HSE06 ΔSCF on r2SCAN+rVV10 geometries predicts that a surface F atom (bonded to Hf; 0.5 Å below the adsorbate-free surface's top heavy atom) beside intact adsorbed MeOH on fluorinated monoclinic HfO2(-111), with 18.3 F per nm² (coverage 0.76 per nm²) (remark: its lab check passed, but had no case like this; the surface is metastable, as it has a lower form; a bond of the surface opens) has a F 1s core-level binding energy (CLBE, from the surface's pre-adsorption vacuum level, aligned to one measured peak) of 691.16 eV. r2SCAN ΔSCF on r2SCAN+rVV10 geometries gives an F atom (in F2N; bonded to N; one of 2 alike) of reacted NF3 (split into CH3F2N (with CH3 from the slab, with no bond to the surface) and F (on Si)) on α-cristobalite SiO₂(101) surface with 2.4 OSi(CH3)3 and 2.4 OH groups per nm² (coverage 0.61 × 10¹⁴ cm⁻²) (remark: its lab check passed, but had no case like this; one of several forms of this termination; other products may be lower) a F 1s core-level binding energy (CLBE, from the surface's pre-adsorption vacuum level, aligned to one measured peak) of 691.57 eV. r2SCAN ΔSCF on r2SCAN+rVV10 geometries gives an F atom (bonded to C; one of 3 alike) of intact adsorbed CF3COOH on hydroxylated α-Al₂O₃(0001) (15.3 bridging OH/nm²) (coverage 0.73 × 10¹⁴ cm⁻²) (remark: its lab check passed, but had no case like this; partly dissociated, with a bond stretched by over 18%) a F 1s core-level binding energy (CLBE, from the surface's pre-adsorption vacuum level, aligned to one measured peak) of 692.64 eV. HSE06 ΔSCF on r2SCAN+rVV10 geometries predicts that an F atom (bonded to Si of the surface; F-surface Si 1.58 Å; one of 2 alike) of reacted NF3 (split into N (on Si) and 3 × F (on Si)) on Si(100)-(2×1), with one Cl on each dimer atom (coverage 0.85 per nm²) (remark: other products may be lower) has a F 1s core-level binding energy (CLBE, from the surface's pre-adsorption vacuum level, aligned to one measured peak) of 691.75 eV. PBEsol ΔSCF on r2SCAN+rVV10 geometries gives an F atom (in F3Si; bonded to Si; one of 3 alike) of reacted SiF4 (split into F3Si (on O) and F (on Mo)) on Mo(110)-(2×1) with 0.5 ML of O in threefold hollow sites (coverage 0.89 × 10¹⁴ cm⁻²) (remark: its lab check passed, but had no case like this; other products may be lower) a F 1s BE (vs. EF, one-point calibration to experiment) of 687.12 eV. PBEsol ΔSCF on r2SCAN+rVV10 geometries predicts that an F atom (bonded to W, and to In of the surface; one of 2 alike) of intact adsorbed WF6 on a-InGaZnO₄ (6.9 OH/nm²) (coverage 0.86 × 10¹⁴ cm⁻²) (remark: its lab check passed, but had no case like this; one small patch, and a learned potential made the glass; the surface is metastable, as it has a lower form; a bond of the surface opens) has a F 1s core-level binding energy (CLBE, from the surface's pre-adsorption vacuum level, aligned to one measured peak) of 689.68 eV. RPBE ΔSCF on r2SCAN+rVV10 geometries gives an F atom (bonded to C; one of 5 alike) of intact adsorbed hexafluorobutadiene on Ir(111) with a quarter monolayer of O adsorbed at fcc hollows in a (2×2) pattern (coverage 0.98 × 10¹⁴ cm⁻²) (remark: its lab check passed, but had no case like this; at best metastable, as a reacted form is lower; a bond of the surface opens) a F 1s BE (vs. EF, one-point calibration to experiment) of 686.01 eV. RPBE ΔSCF on r2SCAN+rVV10 geometries predicts that an F atom (in C2H2F3O2; bonded to C; one of 3 alike) of reacted CF3COOH (turned into C2H2F3O2 (with H from the slab, on Ru)) on H-covered Ru(0001) (θ = 1 ML, fcc sites) (coverage 0.99 × 10¹⁴ cm⁻²) (remark: its lab check passed, but had no case like this; other products may be lower) has a F 1s BE (vs. EF, one-point calibration to experiment) of 687.69 eV. r2SCAN ΔSCF on r2SCAN+rVV10 geometries predicts that an F atom (in F5Mo; bonded to Mo; 2.1 Å above the adsorbate-free surface's top heavy atom; one of 4 alike) of reacted MoF6 (split into F5H2MoN (with NH2 from the slab, with no bond to the surface) and F (on Si)) on β-Si3N4(0001) with 6.0 NH2 and 6.0 NH per nm² (coverage 0.67 per nm²) (remark: its lab check passed, but had no case like this; other products may be lower; less sure, as electrons probably drifted into a level that the hole pulls down) has a F 1s core-level binding energy (CLBE, from the surface's pre-adsorption vacuum level, aligned to one measured peak) of 688.98 eV. RPBE ΔSCF on r2SCAN+rVV10 geometries predicts that an F atom (in C4F4; bonded to C; F-C 1.31 Å; one of 2 alike) of reacted hexafluorobutadiene (split into 2 × F (on Al) and C4F4 (on Al and Ni)) on clean (110)-oriented NiAl surface (coverage 1.08 × 10¹⁴ cm⁻²) (remark: its lab check passed, but had no case like this; other products may be lower) has a F 1s BE (vs. EF, one-point calibration to experiment) of 687.40 eV. r2SCAN ΔSCF on r2SCAN+rVV10 geometries gives an F atom (in F5Mo; bonded to Mo, and to Ti of the surface; one of 2 alike) of reacted MoF6 (split into F5Mo (on O and Ti) and F (on Ti)) on bare (101) surface of anatase TiO₂ (coverage 0.86 × 10¹⁴ cm⁻²) (remark: its lab check passed, but had no case like this; other products may be lower) a F 1s core-level binding energy (CLBE, from the surface's pre-adsorption vacuum level, aligned to one measured peak) of 690.85 eV.